r2SCAN meta-GGA predicts that Sr₆Zn₅ intermetallic (No. 71) has a stiffness coefficient c44 of 12.9 GPa, a stiffness coefficient c55 of 17.1 GPa and a stiffness coefficient c66 of 15.2 GPa.
r²SCAN+rVV10 gives Cs3TlPu2Cl9 (C2/m) a net magnetization of 0.24 T and a spin polarization ratio at the Fermi level of 100 %.
r2SCAN meta-GGA gives LaRh₂Sn intermetallic (No. 59) an unscreened free-electron (Drude) plasma energy of 3.42 eV, a smallest principal Drude plasma energy ħω_p of 1.38 eV, an energy of the lowest plasmon mode of 11.68 eV, a plasmonic figure of merit −ε′/ε″ at 633 nm of 0.12, a solar absorptance of an opaque sample of 42 % and a fraction of daylight transmitted by a 10-nm-thick film of 26 %.
r2SCAN meta-GGA predicts that the rubidium palladium aluminum fluoride RbPdAlF₆ (No. 62) has a formation enthalpy of -2.91 eV atom⁻¹.